First-principles data

compound; symmetry; functional; calculated energy band gap [eV]
ZrOSe; Pnma; DD-r2SCANH with spin-orbit coupling; 2.52